DFT results

[PBE0-D3(BJ)//ωB97X-D3(BJ)] the gas-phase dissociation Zn(allyl)Cl → ZnCl + allyl (remark: not checked against measurements): bond strength (BDE, 0 K) = 2.35 eV
[r2SCAN ΔSCF on r2SCAN+rVV10 geometries] hydroxylated anatase TiO2(001) surface (4.7 terminal OH/nm²), Cl atom (in Cl3Hf; bonded to Hf; Cl-Hf 2.35 Å; one of 2 alike) of the adsorbed product of the step O-H* + HfCl4 → O-HfCl3* + HCl, surface coverage 0.78 nm⁻² (remark: its lab check passed, but had no case like this; the real surface's full reconstruction is left out; the product may have lower forms): Cl 2p3/2 core-level binding energy (CLBE, from the surface's pre-adsorption vacuum level, aligned to one measured peak) = 203.80 eV
[PBE0-D3(BJ)/SMD//B3LYP-D4] aqueous cleavage of the Si-Br bond of Si(SiH3)3-Br (a cluster model of silicon after a halogen's etch) by HO2⁻ (keeping its O-O bond), extra explicit waters: 3, etchant: 1 M, mechanism: associative (remark: this method missed its lab check; rough, as its top isn't a saddle): activation free energy at 25 °C (largest rise from the reactants or any earlier minimum) = 36.1 kJ mol⁻¹, per-bond log10 TST rate (rate in s⁻¹) for 1 M etchant at T = 25 °C = 6.5
[LAK on r2SCAN geometries] low-density a-InGaZnO4 (ρ = 5.53 g/cm³), Zn atom (bonded to 4 O; 3.03 Å from the defect) at interstitial H (charge -1; as a hydroxyl; nearest metals Zn at 2.3 Å, Zn at 2.4 Å, Ga at 3.0 Å, In at 3.0 Å and Zn at 3.0 Å) (remark: such values missed their lab check; a learned potential made the glass; metals trap two of the electrons, and in HSE06 such forms are almost never as stable as charge +1; includes a lasting rearrangement of the glass; the sign means little, as η is near 1): C_Q(⁶⁷Zn) = 30.7 MHz
[r2SCAN + one-dimensional multiphonon theory with HSE06 coupling] wurtzite GaN (P63mc), Co on Ga's site, net spin 5 μB at charge +1 and 4 μB at charge 0 (remark: such values missed their lab check badly, and real capture can be far faster): direct non-radiative multiphonon capture cross-section for holes at 300 K, defect initially in charge state 0 = 1.6e-17 cm²
[RPBE on r2SCAN geometries] Re (No. 194), substitutional Si dopant (SiRe) (remark: not checked against measurements): impurity formation energy of Si with μ_Si = E_bulk(Si) = 0.02 eV
[r2SCAN+rVV10] GaCl3 on Si(100)-(2×1) with each dimer atom capped by a single H, molecular adsorption, coverage 0.85 nm⁻² (remark: not checked against measurements; counts from the monomer, though the vapour can be largely dimers; at best metastable, as a reacted form is lower in r2SCAN+rVV10): adsorption energy (negative if bound) = -0.67 eV
[HSE] beta-Ga2O3 (C2/m), Zn on Ga's site, charge +1, spin 1, on the Ga site with 4 O at a mean 1.84 Å, about Cs symmetry, nucleus: Ga with 4 O at 1.82 to 1.87 Å, 3.22 Å from the atom with the most spin, mean of 2 alike (remark: the isotropic part lacks core polarization): smallest-magnitude principal value of the ⁶⁹Ga hyperfine tensor = -13.1 MHz, intermediate-magnitude principal value of the ⁶⁹Ga hyperfine tensor = -13.9 MHz, largest-magnitude principal value of the ⁶⁹Ga hyperfine tensor = -14.0 MHz
[CCSD(T)//ωB97X-D3(BJ)] gas-phase DEA channel CF3CH2OH + e⁻ → CF3CHOH⁻ (rearranged) + H, parent molecule: 2,2,2-trifluoroethanol (remark: not checked against measurements): reaction threshold energy from thermochemistry at 0 K = 1.70 eV
[r2SCAN+rVV10] Cu (111), bare, HfCl4 adsorbed on a full inhibitor layer of hexafluoroacetylacetone (enol) (bound by Hhfac → C5HO2F6* + ½ H2; 2.7 per nm²), less one molecule per cell,, A = 1.48 nm² per cell: minimum Cl(molecule)–Cu(surface) distance = 2.37 Å, minimum Hf(molecule)–Cu(surface) distance = 2.78 Å, h(Hf) of the precursor above the uppermost heavy atom of the unperturbed layer = -2.5 Å, total Bader charge of the adsorbed molecule = -0.16 e
[r²SCAN] cassiterite (O2Sn), N–vacancy defect pair (NO–VO), charge state +1 (remark: such values missed their lab check, which had only other elements): Sn 3d core-electron binding energy shift ΔCEBE referenced to defect-free bulk (initial-state model, mean of 2 atoms at a distance of 1.7 Å from the defect centre) = 0.48 eV, initial-state Sn 3d core-level shift ΔEB with respect to the perfect crystal for the atom at 3.4 Å from the defect centre = 0.21 eV, initial-state Sn 3d core-level shift ΔEB with respect to the perfect crystal for the atom at 3.6 Å from the defect centre = 0.91 eV, Sn 3d core-electron binding energy shift ΔCEBE referenced to defect-free bulk (initial-state model, mean of 2 atoms at a distance of 4.6 Å from the defect centre) = 0.48 eV
[ωB97M-V//ωB97X-D3(BJ)] gaseous InH2(tBu), name: (tert-butyl)dihydridoindium: In 5p character of the added electron's orbital in the geometry-optimised anion = 69 %, In 5s character of the added electron's orbital in the geometry-optimised anion = 14 %, H 1s character of the added electron's orbital in the geometry-optimised anion = 8 %, C 2p character of the added electron's orbital in the geometry-optimised anion = 5 %, root-mean-square orbital radius r_rms of the excess electron (relaxed anion) = 2.2 Å
[HISS] a Si dangling bond (backed by two C and one N) near the interface of nitrided SiO2 on 4H-SiC(11-20), 0.6 Å into the 4H-SiC from interface 1, total charge 0, reaction: Si• + HCl → Si-Cl + H (remark: one path at one site in one model; the products have a lower arrangement; not checked against measurements): activation energy for the reverse reaction, Ea,r = 0.40 eV
[HSE] Ca5Ge3 (No. 140), cell and coordinates from the r²SCAN meta-GGA (remark: the structure isn't fully relaxed; its Fermi surface is small, so slight doping could change this greatly): average Fermi velocity = 2.75 ×10⁵ m/s
[ωB97M-V//ωB97X-D3(BJ)] gas-phase dissociation MoCl3(OtBu)⁻ → MoCl3⁻ + OtBu (remark: not checked against measurements): dissociation energy D_0 = 3.27 eV
[r2SCAN+rVV10] (001)-oriented SrMoO3/P4mm-PbZr0.5Ti0.5O3/SrMoO3 heterostructure with MoO2-terminated electrodes under short-circuit boundary conditions, 17 cation planes thick, ending in PbO, ordered alloy, cubic perovskite SrMoO3 strained to fit the film, abrupt single-domain model, planes counted from the interface that the polarization points away from (remark: not checked against measurements): layer-resolved density of states at EF for cation layer 1 = 0.025 per eV per cation, layer-resolved density of states at EF for cation layer 2 = 0.019 per eV per cation, layer-resolved density of states at EF for cation layer 3 = 0.0011 per eV per cation, layer-resolved density of states at EF for cation layer 4 = 0.00045 per eV per cation, layer-resolved density of states at EF for cation layer 5 = 3e-05 per eV per cation, layer-resolved density of states at EF for cation layer 6 = 1.4e-05 per eV per cation
[rev-vdW-DF2//r2SCAN+rVV10] Mo(110) at a terrace loading of 3.6 I/nm², etch step *MoI + *I → MoI2(g) (the Mo is an adatom, and takes I from the terrace), surface area of 1.12 nm² per cell (remark: not checked against measurements): energy change to the adsorbed product in its lowest-energy binding mode found = -0.16 eV
[DD-r2SCAN] β-N4Si3, Sb on the N site (SbN), N site surrounded by 3 Si atoms averaging 1.74 Å away, m_tot(q = +1) = 1 μB, m_tot(q = 0) = 0 μB (remark: it has rearranged away from the named sites; one charge is never the lowest (negative U); such barriers missed their lab check, and real ones can be far lower): electron capture barrier from Marcus theory (initial charge state +1) = 2.20 eV, Marcus barrier height for hole trapping at the defect with charge 0 = 0.22 eV
[ωB97X-D3(BJ)] reactant complex of the gas-phase reaction Si(CH3)3(N(CH3)2) + Si(OH)(OSiH3)3 → Si(OH)(CH3)3 + Si(OSiH3)3(N(CH3)2), singlet; second reactant: a molecular model of a lone silanol; surface modeled: silica: relative entropy at 298 K and 1 bar (vs. separated reactants) = -203.0 J/(mol K), N···H separation in the additional bonding contact between the reactants = 1.72 Å, N-H Mayer bond order (extra bond between the reactants) = 0.12, q_Hirshfeld (first reactant fragment) = 0.17 e
[LDA on r2SCAN+rVV10 geometries] ferroelectric t-BaTiO3(001) (P4mm) between (001)-oriented platinum plates with no voltage across them, 17 cation planes thick, ending in BaO, fcc Pt strained to fit the film, abrupt single-domain model (remark: the same calculation in HSE06 missed its lab check): φBn at the interface where P points from the electrode into the film = 0.42 eV, electron barrier Φe at the interface with positive bound polarization charge = 0.78 eV, depth of the valence-band maximum below the electrode Fermi level (P away from the interface) = 1.36 eV, depth of the valence-band maximum below the electrode Fermi level (P toward the interface) = 1.01 eV
[BEEF-vdW on rescaled rev-vdW-DF2 geometries] subsurface interstitial F under the Al/Sc-terminated Al3Sc(111) surface, the most weakly bound atom of an adsorbed layer of 4.6 F atoms/nm² (4 per cell), with the others left on the surface, most stable site 2.15 to 4.3 Å deep (remark: the same calculation in rev-vdW-DF2 missed its lab check on pure metals): ΔE vs. F(ads) = 2.43 eV
[r2SCAN on r2SCAN+rVV10 geometries] amorphous SiOCN with 11% H (modelled as Si40O40N18C10H14), one Xe atom, at one cell's bottleneck, in a ring of 9 Si, 6 N and 3 O atoms, centred 1.75 Å from the nearest atom of the undisturbed glass, closest contact Xe to H 2.48 Å (remark: not checked against measurements; the glass is a bond-switching model): ETS − E_gas for permeation (TS: highest point of the easiest path through the glass, gas: free-gas reference state) = 2.78 eV, diffusion energy barrier ΔE_diff (top of the easiest pathway through the glass, with the lowest-energy site as zero) = 2.79 eV
[optB88-vdW//r2SCAN+rVV10] bare W(110), bis(ethylcyclopentadienyl)ruthenium adsorbed on a full inhibitor layer of butanethiol (bound by BuSH → C4H9* + S* + ½ H2; 2.7 per nm²), less one molecule per cell,, 1.48 nm² cell (remark: not checked against measurements): adsorption energy for molecular (undissociated) adsorption, negative if favorable = -1.63 eV
[r2SCAN+rVV10] rutile TiO2 with 2 Al for Ti and 1 O vacancy in 8 formula units, lowest arrangement found, (100) film at +1% biaxial strain, space group P1 (remark: not checked against measurements): elastic strain energy relative to the stress-free state = 5.8 meV per formula unit, mean of the two in-plane principal stresses (tension taken as positive) = 3.0 GPa
[r²SCAN] a-In–Ga–Zn–O with cation ratio In:Ga:Zn = 3:2:1, O atom (bonded to 2 In and 1 Ga; 2.65 Å from the defect) at interstitial H (charge +1; as a hydroxyl; nearest metals In at 2.4 Å, In at 2.6 Å, Ga at 2.6 Å, Ga at 2.6 Å and Zn at 2.7 Å) (remark: such values missed their lab check; a learned potential made the glass): ¹⁷O quadrupole coupling C_Q (eQV_zz/h) = 5.42 MHz, electric field gradient asymmetry parameter = 0.18
[CCSD(T) with measured sublimation enthalpies and rev-vdW-DF2's formation energy of the solid] the reaction 2 Ru(CO)5(g) + 3 SiH3N(CH3)2(g) → Ru2Si3(s) + 3 CH3NCH2(g) + 10 CO(g) + 6 H2(g): 298 K reaction enthalpy = 3.90 eV
[HSE06 on r2SCAN geometries] a-In–Ga–Zn–O with cation ratio In:Ga:Zn = 1:2:1, In atom (neighbours O at 2.13, 2.18, 2.20, 2.22 and 2.46 Å; nearest metal Zn at 3.15 Å; 1.93 Å from the defect) with the most spin in its sphere at an O vacancy (charge +1; the missing O was bonded to 1 In, 1 Ga and 1 Zn; nearest metals In at 1.9 Å, Zn at 2.0 Å, Ga at 2.7 Å, Zn at 3.4 Å and Ga at 3.5 Å) (remark: a learned potential made the glass; it may ionize in a larger cell; this form is never the stable one in HSE06): atomic s spin population ρs in the PAW sphere = 0.144 electrons, atomic p spin population (PAW sphere) = 0.067 electrons, l = 2 spin population in the atom's PAW augmentation sphere = 0.006 electrons
[LAK + Boltzmann transport with a constant mean free path] MgZn2-type CaCd2, cell and coordinates from the r²SCAN meta-GGA (remark: the same calculation in r2SCAN missed its lab check): ordinary low-field Hall coefficient RH for B ∥ a at 295 K (negative for electrons) = 13.1 ×10⁻¹⁰ m³/C, low-field ordinary RH (295 K, H ∥ c) = 2.86 ×10⁻¹⁰ m³/C, orientation-averaged normal Hall coefficient at 295 K (low field, negative for n-type conduction) = 9.66 ×10⁻¹⁰ m³/C
[optB88-vdW//rev-vdW-DF2] the reaction Hf(N(CH3)2)2(NH2)* → Hf(N(CH3)2)(NH2)* + N(CH3)2* on Hf/N-terminated HfN(100) (remark: this method puts whole depositions too far uphill; the program warned about an electronic state): reaction energy relative to isolated adsorbed species, without coadsorbate interactions = 0.14 eV
[scalar-relativistic r2SCAN] an isolated pair of neutral N and Na atoms, lowest electronic state found: highest occupied one-electron energy level at an internuclear separation of 0.3 Å = -5.54 eV, highest occupied one-electron energy level at an internuclear separation of 0.35 Å = -5.30 eV, highest occupied one-electron energy level at an internuclear separation of 0.4 Å = -4.90 eV, highest occupied one-electron energy level at an internuclear separation of 0.45 Å = -4.03 eV, highest occupied one-electron energy level at an internuclear separation of 0.5 Å = -3.99 eV, highest occupied one-electron energy level at an internuclear separation of 0.6 Å = -4.07 eV
[ωB97M-V//PBE0-D3(BJ)] gas-phase reaction Al(N(CH3)2)I2 → AlI2 + N(CH3)2 (remark: not checked against measurements): reaction enthalpy at 298 K = 378.5 kJ mol⁻¹
[r²SCAN] monoclinic O2Zr (No. 14), Mg on the Zr site (MgZr), lowest-energy configuration for each charge state (remark: not checked against measurements): (0/2−) charge transition level above the VBM = 0.56 eV, d(ET − EV)/dp, 0/-2 level = 5 meV/GPa, rate of change with pressure of EC − ET for the (0/-2) level = -4 meV/GPa